Simulation summary

monoclinic As2Te3, Ni_As defect, Wyckoff position 4i, 6-fold coordinated by Te, average bond length 2.88 Å; HSE06; shortest Ni–Te separation, defect charge +1: 2.52 angstrom; Ni dopant offset from the lattice site at q = +1: 0.14 angstrom; shortest Ni–Te separation, defect charge 0: 2.53 angstrom; Ni dopant offset from the lattice site at q = 0: 0.12 angstrom; shortest Ni–Te separation, defect charge -1: 2.68 angstrom; Ni dopant offset from the lattice site at q = -1: 0.12 angstrom
BiSbTe3 (#10), Ni_i defect, ordered phase of the alloy; DD-RSH-CAM (remark: this charge state isn't settled); shortest Ni–Te separation, defect charge +2: 2.83 angstrom